DFT results

optB88-vdW run on CsRbV2As4 [F-43m] finished: atomic volume = 37.0 Å³/atom
HSE12 run on Si4Ge3Sn [R3m] finished: atomic volume = 22.6 Å³/atom
GGA-PBEsol run on Ca4SnP [P4/mmm] finished: atomic volume = 30.0 Å³/atom
HSE12s run on Zn4RhNi [I4/mmm] finished: atomic volume = 16.0 Å³/atom
rev-vdW-DF2 run on LaScPt2Ge2 [P-3m1] finished: atomic volume = 19.8 Å³/atom
HISS run on La6As2PSb3 [C2/m] finished: atomic volume = 31.9 Å³/atom
HSE06 hybrid DFT run on RhPt [R-3m] finished: atomic volume = 14.4 Å³/atom
HSE06 hybrid DFT run on CaAl2Te4 [I422] finished: atomic volume = 31.7 Å³/atom
HSE06 hybrid DFT run on Rb2MnBr4 [I4/mmm] (remark: not the ground state) finished: atomic volume = 35.5 Å³/atom
HSE06+D3 run on Al2Te2BrI [Cm] finished: atomic volume = 36.6 Å³/atom
PET-OMat-S+D3(BJ) (machine-learned potential) run on AsNS2F6 [C2/m], at 0.5 GPa finished: atomic volume = 15.4 Å³/atom
GGA-PBEsol run on AlVPd2 [P4/mmm] finished: atomic volume = 13.8 Å³/atom
GGA-PBEsol run on Ti2MoRu [P4/mmm] finished: atomic volume = 14.7 Å³/atom
r2SCAN+D3(BJ) run on InGaZnO4 (IGZO) [R3m] finished: atomic volume = 11.6 Å³/atom
r2SCAN+D3(BJ)-ATM run on VNO2F6 [Cmmm] finished: atomic volume = 12.4 Å³/atom
HSE06 hybrid DFT run on HfVW [P4/nmm] finished: atomic volume = 17.0 Å³/atom